First-principles data

RbLiSnCl₆ [No. 149] | SevenNet-0 (machine-learned potential) | polycrystalline shear modulus in the Voigt-Reuss-Hill approximation 6.14 GPa | E_Hill 16.08 GPa | elastic stiffness c11 27.25 GPa | elastic stiffness c12 11.62 GPa | elastic stiffness c13 9.17 GPa | elastic stiffness c33 16.54 GPa
Ba4Si5Ge3 [R3] | HSE06 hybrid DFT | calculated VBM–CBM gap 0.42 eV
MnIrCoAl [No. 216] | SevenNet-0 (machine-learned potential) | minimum optical phonon frequency ω_min at the Γ point (imaginary modes negative) 118.2 cm-1
Ca₂NiSn₂ [No. 12], neutral Ni monovacancy, 30-atom cell | optB86b-vdW | density of states N(E) averaged over approximately EF ± 0.4 eV 0.563 states/eV per atom
Ba₂Cd₂Sb₃ [No. 12], neutral Cd monovacancy (site 2 of 2), 28-atom cell | r2SCAN meta-GGA | mean radial shift ⟨Δr⟩ of the defect's first neighbours (negative if inward) -0.007 Å | largest displacement magnitude among host-lattice atoms 0.171 Å
Ba₃SrCu₂Si₄O₁₄ [No. 8] | HSE06 hybrid DFT | formation energy per atom -2.71 eV/atom
CaMgGa2Al [I-4m2] | PET-OMat-S (machine-learned potential) | formation energy per atom -0.35 eV/atom
Mg₂Rh₂Si [No. 127], (100) face, 12.1 Å film | DFT (PBEsol) | density of states N(E) averaged over approximately EF ± 0.2 eV 0.556 states/eV per atom